Computed values

When Ar at a vacancy trap site in Ta [#229] (p(Ar) = 1 bar, vacancies in thermal equilibrium, compound formation neglected) is calculated with r²SCAN (remark: not checked against measurements), the log10 of the equilibrium concentration of dissolved Ar in atoms per host atom at 100 °C is -104.2, the log10 of the equilibrium concentration of dissolved Ar in atoms per host atom at 400 °C is -60.2 and the log10 of the equilibrium concentration of dissolved Ar in atoms per host atom at 800 °C is -39.8.